Simulation summary

r2SCAN meta-GGA gives Al_Si at the (103)[010] symmetric tilt grain boundary in C11b MoSi$_{2}$ (one solute per 0.99 nm² of boundary area) (remark: not checked against measurements) an energy change on moving the solute from a substitutional site in bulk MoSi$_{2}$ to the most stable segregation site of -0.42 eV. DFT (PBEsol) gives an Mo-site S substitution at the coincidence interface joining tetragonal MoSi$_{2}$(110) to Ru(0001) (one solute atom per 1.24 nm², with Ru strained 1.6% and 1.3% to fit a 7:19 surface-cell match at 4.2° rotation) (remark: not checked against measurements; an idealized interface, with no sites tried inside the Ru) an energy change on moving the solute from a substitutional site in bulk MoSi$_{2}$ to the most stable segregation site of -2.99 eV. r2SCAN meta-GGA gives Al in place of Mo at the MoSi$_{2}$(110) (tetragonal) / TiN(111) (N-terminated) coincidence interface (substituting on the most open Mo site, one solute atom per 0.71 nm², matched at 4:9 surface cells, rotated by 0.1°, TiN strained by 0.9% and 0.6%) (remark: not checked against measurements; an idealized interface, with no sites tried inside the TiN) a ΔE$_{seg}$ from a substitutional site in bulk MoSi$_{2}$ (negative = attractive) of -0.82 eV. RPBE predicts that an Si atom replacing Mo at the coincident-lattice interface between tetragonal MoSi$_{2}$(110) and the O-terminated (0001) face of α-quartz SiO$_{2}$ (antisite areal density 1/1.59 nm⁻², 9:7 coincidence-site supercell, twisted by 19°, with 4.4% and 4% strain on SiO$_{2}$) (remark: not checked against measurements; an idealized interface, with no sites tried inside the SiO2; the partner has distorted) has an energy change on moving the solute from a substitutional site in bulk MoSi$_{2}$ to the most stable segregation site of -5.71 eV.